[r2SCAN] Sc2HfGa9 (space group P4/mmm, tetragonal): ε2 at 0.5 eV excluding the intraband (Drude) term = 103, ε2 at 0.75 eV excluding the intraband (Drude) term = 34, ε2 at 1 eV excluding the intraband (Drude) term = 23, ε2 at 1.25 eV excluding the intraband (Drude) term = 22, ε2 at 1.5 eV excluding the intraband (Drude) term = 28, ε2 at 2 eV excluding the intraband (Drude) term = 31
[r2SCAN] Ni8Al2Sn (space group C2/m): ε2 at 3 eV excluding the intraband (Drude) term = 8.0, ε2 at 5 eV excluding the intraband (Drude) term = 11
[r2SCAN] BaAg2InGa (space group Imm2, orthorhombic): ε2 at 0.5 eV excluding the intraband (Drude) term = 22, ε2 at 0.75 eV excluding the intraband (Drude) term = 31, ε2 at 1 eV excluding the intraband (Drude) term = 31, ε2 at 1.25 eV excluding the intraband (Drude) term = 27, ε2 at 1.5 eV excluding the intraband (Drude) term = 27, ε2 at 2 eV excluding the intraband (Drude) term = 18
[r2SCAN] Ca4Ag3Au (space group P4/mmm, tetragonal): ε2 at 3 eV excluding the intraband (Drude) term = 4.2, ε2 at 5 eV excluding the intraband (Drude) term = 3.2